With r2SCAN, we obtain for MgHf2Sn (P4/mmm) a volume of 21 Å³ per atom.
With HSE03, we obtain for CaNi4S2O6 (P-3m1) a largest spin moment on one atom of 0.943 μB.
Calculations on ordered CoAlSi0.5Ge0.5 (Imma) with HSE06 yield a volume of 14 Å³ per atom.
Calculations on Ta3Li2 (I4/mmm) with PBEsol yield a formation energy of 0.4 eV per atom.
With PBEsol, we obtain for NaLuPoTe (P3m1) (3 + 3 superlattice) a volume of 31 Å³ per atom.
With r2SCAN, we obtain for HfAuCuZn (F-43m) a volume of 16 Å³ per atom.
Calculations on TiNb2AlC3 (R3m) with r2SCAN yield a lattice constant a of 3.132 Å, a lattice constant c of 29.41 Å, a density of 5.916 g/cm³ and a mean distance to the nearest neighbour of 2.122 Å.
Calculations on Zr4FeNi (I422) with HISS yield a density of states within about 0.4 eV of the Fermi level of 0.624 states/eV per atom, a highest zone-centre vibration of the computed cell of 224.3 cm⁻¹ and an energy of mixing from Zr2Ni and Zr2Fe in the I4/mcm structure of 0.762 meV/atom.